First-principles data

r2SCAN+rVV10 run on β-Si3N4(10-10) with 4.5 NH2 and 4.5 NH per nm², Br atom (no bond to the surface; accepting 3 H bonds from N) of reacted HBr (split into Br (with no bond to the surface) and H (on N)), coverage 0.76 per nm² (remark: other products may be lower) finished: minimum H-to-acceptor distance in H-bonds accepted from nitrogen donors = 2.27 Å, vertical distance above the highest heavy atom of the adsorbate-free surface = 0.8 Å